Computed values

formula; system; functional; remark; energy relative to the wurtzite phase [meV per formula unit]
B1-phase AlN with Cr occupying 33.3% of cation sites; stress-free, Al₃₂Cr₁₆N₄₈ SQS supercell, one configuration; r²SCAN+rVV10; "this method missed its lab check; a structure has almost no gap, so the k-mesh may be too coarse; an electronic state is unsure; sensitive to the k-mesh or electronic state"; -132.1